DFT results

prereaction complex for gas-phase formation of Ti(CH3O)2Br2 and HBr from Ti(CH3O)Br3 and CH3OH by protonolysis, spin singlet
functional: ωB97X-D3(BJ)
H-Br bond distance (bond that forms during the reaction): 2.61 angstrom
bond order (Mayer) of the H–Br bond formed on going from reactants to products: 0.03

prereaction complex for gas-phase formation of W(OH)4Br and HBr from W(OH)3Br2 and H2O by protonolysis, multiplicity = 2
functional: ωB97X-D3(BJ)
H-Br bond distance (bond that forms during the reaction): 2.75 angstrom
bond order (Mayer) of the H–Br bond formed on going from reactants to products: 0.03